First-principles data

Ag6ZnAl5 [C2/m, #12] by r2SCAN meta-GGA => (ρλ)_max (worst transport axis) 15.1 ×10⁻¹⁶ Ω m²